DFT results

With r2SCAN+U, we obtain for MgMn<sub>2</sub>O<sub>4</sub> [Imma] a maximum phonon frequency of 738 cm^-1, a zone-center wavenumber ν<sub>LO</sub> of the highest longitudinal mode of 738 cm^-1, a centroid of the phonon DOS of 390 cm^-1, a Debye temperature from the mean phonon frequency of 748 K, a widest gap in the phonon density of states of 0 cm^-1 and an E<sub>ZPE</sub> of 72.5 meV/atom.